compound & symmetry & system & theory & remark & result \\
\hline
amorphous In-Ga-Zn oxide (In:Ga:Zn = 5:1:6) & - & O atom (bonded to 1 In and 3 Zn; 3.48 Å from the defect) at an O vacancy (charge +2; the missing O was bonded to 2 In and 2 Zn; nearest metals In at 2.5 Å, Zn at 2.6 Å, Zn at 2.6 Å, Zn at 2.6 Å and In at 2.7 Å) & r²SCAN & not checked against measurements; a learned potential made the glass; without the cell's charged background, about 0.2 eV higher per unit of positive charge; with the core hole its sign may differ & O 1s XPS binding energy shift (initial-state approximation) referenced to the mean of all O sites in the defect-free film 0.67 eV; defect-induced initial-state shift in the O 1s binding energy of the same atom 0.38 eV \\
H-terminated Si0.5Ge0.5(100)-(2×1) (one H per dimer atom) & - & inhibitor layer of aniline (bound by aniline → C6H6N* + H*, opening a bond of the surface), 1.22 nm² periodic slab model & HSE06-D3(BJ)//r²SCAN+rVV10 & r2SCAN+rVV10 missed its lab check on layers' densities and losses; this layer may not form & ΔE per molecule added, θ = 0 → 0.8 nm⁻² -0.58 eV; ΔE per molecule added, θ = 0.8 → 1.6 nm⁻² -0.87 eV; ΔE per molecule added, θ = 1.6 → 2.4 nm⁻² -0.46 eV; ΔE per molecule added, θ = 2.4 → 3.3 nm⁻² -0.51 eV \\
a-InGaZnO4 & - & O atom (bonded to 2 Ga and 1 Zn; 3.86 Å from the defect) at interstitial H (charge +1; as a hydroxyl; nearest metals Zn at 2.4 Å, Zn at 2.5 Å, Zn at 2.5 Å, In at 2.7 Å and Ga at 2.9 Å) & r²SCAN & not checked against measurements; a learned potential made the glass; without the cell's charged background, about 0.2 eV higher per unit of positive charge; with the core hole its sign may differ & O 1s XPS binding energy shift (initial-state approximation) referenced to the mean of all O sites in the defect-free film 0.11 eV; defect-induced initial-state shift in the O 1s binding energy of the same atom 0.07 eV \\
[WO3(OH)]⁻ + C4H6O6 = [WO2(C4H4O6)(OH)]⁻ + H2O (aqueous) & - & ligand, in any protonation state: L-tartrate & ωB97M-V/C-PCM//B3LYP-D4 with no outer waters & not checked against measurements, and ωB97M-V/SMD's mean absolute error on binding constants is 8.1 log units & common logarithm of the reaction equilibrium constant at 25 °C 9.8 \\
amorphous In-Ga-Zn-O (In:Ga:Zn = 2:3:1) & - & O atom (bonded to 1 In and 2 Ga; 1.77 Å from the defect) at interstitial H (charge -1; as a hydroxyl; nearest metals Ga at 2.4 Å, In at 2.6 Å, Ga at 2.6 Å, In at 3.0 Å and Zn at 3.1 Å) & r²SCAN & not checked against measurements; a learned potential made the glass; metals trap two of the electrons, and in HSE06 such forms are almost never as stable as charge +1; without the cell's charged background, about 0.2 eV higher per unit of positive charge; with the core hole its sign may differ & O 1s XPS binding energy shift (initial-state approximation) referenced to the mean of all O sites in the defect-free film -0.36 eV; defect-induced initial-state shift in the O 1s binding energy of the same atom -0.45 eV \\
the gas-phase dissociative ionization e⁻ + SnH2(OH) → SnH2⁺ (as loosely held pieces) + OH + 2 e⁻ & - & - & PBE0-D3(BJ)//ωB97X-D3(BJ) & not checked against measurements & minimum energy thermochemically required for the reaction at 0 K 10.47 eV \\
the gas-phase reaction Zr(OMe)4(PH3) → Zr(OMe)4 + PH3 & - & - & CCSD(T)//PBE0-D3(BJ) & not checked against measurements & enthalpy of bond dissociation at 298 K 11.0 kJ/mol \\
dissociative electron attachment to gas-phase SiH2FI yielding I⁻ and SiH2F & - & - & ωB97M-V//ωB97X-D3(BJ) & not checked against measurements & minimum energy thermochemically required for the reaction at 0 K 0.34 eV \\
Al(CH3)3F* + RuF4* -> Al(CH3)2F* + Ru(CH3)F4* on Al-terminated RuAl (100) & - & - & RPBE//rev-vdW-DF2 & the barrier may be too low, as DFT didn't follow the whole path; only an estimate, as no saddle converged & activation energy relative to the separately adsorbed reactants 1.12 eV \\
fluorine-terminated rutile SnO2(110) slab (4.7 on-top and 4.7 bridge-site F per nm²) that has adsorbed 0.8 HF per nm² & - & in-plane supercell area: 1.29 nm2 & r²SCAN+rVV10 & from a provisional projection; sensitive to the slab's thickness & mean ICOHP per H–F bond, added H with 1 F neighbours -9.25 eV; average covalent bond order ICOBI between H and F for newly added H bonded to 1 F 0.67 \\
diamond cubic Si & Fd-3m & Ta on a lattice site (Ta_Si), q = +1, Ta relaxed off-site, no electron–phonon scattering, defect density 1e20 cm⁻³ & HSE06 (partly with r²SCAN force constants) + T-matrix and Boltzmann transport & the same calculation in r2SCAN missed its lab check on dopants that give free carriers; from a small supercell, whose images affect the defect strongly & relative lowering of the 300 K lattice thermal conductivity 72 %; extra thermal resistivity at T = 300 K 15 m K/kW \\
tetragonal WOF4 & I4 & - & rev-vdW-DF2 & has imaginary modes & minimum F-F distance 2.591 Å; d_min(F-O) 2.665 Å; d_min(F-W) 1.859 Å; d_min(O-W) 1.733 Å \\